Simulation summary

formula, symmetry, system, theory, remark, result
Al5InSb6, P3m1, "neutral missing Al atom (site 1 of 5), 48-atom cell", AM05, -, largest on-site spin moment 0.160 μB
fluorite PuO2, -, -, r2SCAN, -, largest on-site spin moment 3.745 μB
zinc-blende HgTe, -, "Ge replacing Te, 1 in 27", LDA, -, largest on-site spin moment 0.000 μB
(11-20)-oriented MnYCsBr6 surface, P312, 3.5 Å film, HSE06, -, largest on-site spin moment 4.527 μB
(001)-oriented CuMn2As2O8 surface, P-1, 12.3 Å film, HSE06, -, largest on-site spin moment 4.355 μB
Ca2NiWO6, P21/c, "(010) surface, 8.3 Å film", PBEsol, -, largest on-site spin moment 1.524 μB
Mg2PbMnO6, R3, -, SCAN+rVV10, -, largest on-site spin moment 2.747 μB
VCaRbI2Cl4, C2, -, PBEsol, -, "largest on-site spin moment 1.867 μB; energy of mixing ΔE_mix (reference states: RbCaVCl6 and RbCaVI6, both in space group P312) -11.35 meV atom⁻¹"
FeSr4SbO8, Cmmm, -, r2SCAN, not the ground state, largest on-site spin moment 4.032 μB
CdNiF4, -, "(010) film, about 10 Å thick ({110} on the underlying tetragonal axes)", PBEsol, -, largest on-site spin moment 1.671 μB
MnMgF4, P2_1/c, -, r²SCAN+rVV10, -, largest on-site spin moment 4.413 μB
VNiO4, C2/m, -, HSE06, -, largest on-site spin moment 0.919 μB
Yb2FeS4, Fd-3m, -, PBEsol, -, largest on-site spin moment 3.288 μB
U3O8, P-31m, -, BLYP+U+SOC, -, largest on-site spin moment 0.709 μB; max. abs. orbital moment on a single atom 1.124 μB
Sr2CuSi2O7, P-421m, -, r2SCAN, -, largest on-site spin moment 0.708 μB
CoC4N2H4Cl2, Cmmm, -, r²SCAN+rVV10, -, largest on-site spin moment 2.594 μB